1. Al: GGA-PBEsol (remark: not checked against measurements) SF, summed over both spins 60.7 Å⁻², vF (Fermi-surface average) 15.9 ×10⁵ m/s, g(EF), electronic density of states per atom at the Fermi level 0.404 states/(eV atom)
2. Cp overlayer on the mixed Al/Ni-terminated (110) face of NiAl, surface cell area 0.94 nm²: optB88-vdW//rev-vdW-DF2 (remark: not checked against measurements) ΔEf per adsorbate at 1.1 nm^-2 vs. CH4(g) and H2(g), mean 5.47 eV, ΔEf per adsorbate at 2.1 nm^-2 vs. CH4(g) and H2(g), mean 5.53 eV, ΔEf per adsorbate at 3.2 nm^-2 vs. CH4(g) and H2(g), mean 5.59 eV, ΔEf per adsorbate at 4.3 nm^-2 vs. CH4(g) and H2(g), mean 5.71 eV, ΔEf per adsorbate at 5.3 nm^-2 vs. CH4(g) and H2(g), mean 6.27 eV
3. Rh [Fm-3m], freestanding 0.38-nm-thick (100)-oriented thin film, 2 monolayers: RPBE on rescaled r2SCAN geometries (remark: functionals differ widely on its moments) largest local magnetic moment on any atom 0.41 μB, net magnetic moment per 2-atom cell (sum of atomic moments) 0.82 μB
4. unsaturated bond on Si coordinated by two Si atoms and one Ge atom close to where nitrided SiO2 meets the (110) surface of Si0.75Ge0.25 strained to fit Si, within Si0.75Ge0.25, 1.0 Å from interface no. 2: HSE06 hybrid DFT (remark: one site in one model; this method failed its lab check on Si and SiC) energy of the 0/-1 transition level relative to the valence-band edge of Si0.75Ge0.25 0.65 eV, depth of the (0/-1) level below the Si0.75Ge0.25 conduction band minimum 0.25 eV, thermodynamic transition level ε(0/-1) relative to the valence band maximum of amorphous SiO2 4.55 eV, CTL (0/-1) depth below the a-SiO2 CBM 2.92 eV
5. t-phase Hf0.25Zr0.75O2 (P42/nmc) with 12.5% Y (cation-site basis) and 3.12% compensating O vacancies (O-site basis), 0 GPa, Zr21Hf7Y4O62 quasirandom supercell, single configuration: r2SCAN+rVV10 (remark: the tetragonal cell is distorted, and is tetragonal only on average) effective coordination number (ECN) of Y 7.8, mean bond distance of Y to its bonded neighbours 2.331 Å, effective coordination number (ECN) of Zr 6.7, mean bond distance of Zr to its bonded neighbours 2.154 Å, effective coordination number (ECN) of Hf 6.7, mean bond distance of Hf to its bonded neighbours 2.135 Å
6. parallel-stacked bilayer H-MoTe2 sliding from AbA BcB to AbA CaC, strain: +4% biaxial, stacking order: bottom → top, anions: uppercase: r2SCAN+rVV10 (remark: not checked against measurements) max. interlayer shear stress 465 MPa, 2D stiffness coefficient C11 of a single layer 68.8 N/m, 2D stiffness coefficient C12 of a single layer 17.7 N/m
7. monoclinic Ga2O3, Ge-O pair (Ge(Ga)–O(i)), charge -1, on the Ga site with 4 O at 1.84 to 1.87 Å, atom: O with 1 Ge at 1.81 Å, 2 Ga at 1.92 to 2.04 Å and 2 O at 2.30 to 2.33 Å, part of the defect: HSE06 ΔSCF on r2SCAN geometries (remark: such values missed their lab check) O 1s core-level shift with respect to the site-averaged pristine bulk value -1.92 eV
8. unsupported 12-cation-layer (110) slab cleaved from ferroelectric o-ZrO2 (Pca21), bulk polarization along c, pristine surfaces: one-shot HSE06 on r2SCAN+rVV10 orbitals and geometries (remark: this method missed its lab check; the k-mesh can miss a band edge) ionization energy from the bulk VBM averaged over both surfaces 6.86 eV